Within DFT (r2SCAN), FeRhCu [P4/nmm] is found to have an average Bader volume of Fe of 10.9 Å^3, an average Bader volume of Rh of 15.9 Å^3 and an average Bader volume of Cu of 11.1 Å^3.

Within DFT (r2SCAN), Ta6RhAu [Pm-3, No. 200] is found to have an average Bader volume of Ta of 16.0 Å^3, an average Bader volume of Rh of 20.6 Å^3 and an average Bader volume of Au of 22.0 Å^3.

Within DFT (r2SCAN), ScSe [P63/mmc, No. 194] is found to have an average Bader volume of Sc of 11.5 Å^3 and an average Bader volume of Se of 29.2 Å^3.

LaPdPtGa [P-3m1, No. 164] was studied in DFT (r2SCAN), where its average Bader volume of La equals 21.5 Å^3, its average Bader volume of Pd equals 21.1 Å^3, its average Bader volume of Pt equals 24.0 Å^3 and its average Bader volume of Ga equals 16.2 Å^3.